Computed values

crystal; space group; lab value; functional; total (electronic + ionic) dielectric constant
Ba3 O11 Te4; #2; -; DFT-r2SCAN; 16.8
Al1 Cs1 H8 N4; #85; -; r²SCAN and r²SCAN+rVV10; 8.8
Cu1 Er3 S7 Si1; #173; -; DFT-r2SCAN; 15.2
La1 Lu1 O3; #148; La1 Lu1 O3 (perovskite, Pnma): static permittivity = 22 (single crystal); DFT-r2SCAN; 18.6
Br2 Cd1; #166; Br2 Cd1 (C19, R-3m): static permittivity = 8.6 (low frequency); r²SCAN and r²SCAN+rVV10; 7.5
Cr4 Mn1 S8 Zn1; #216; -; r²SCAN and HSE06; 10.2
Mg4 Ni1 O5; #12; -; r²SCAN+U and HSE06; 9.9
(O2)SnF5; C2; -; r²SCAN+rVV10 and HSE06; 10.5
B6 Ca1 Hf1 O18 Sr6; #148; -; DFT-r2SCAN; 11.7
Ag2 Ba1 S2; #141; -; r²SCAN and r²SCAN+rVV10; 12.2
As1 Ca4 N1 Se1; #107; -; DFT-r2SCAN; 22.7
Ba3 C3 Ir1 N3; #176; -; DFT-r2SCAN; 13.4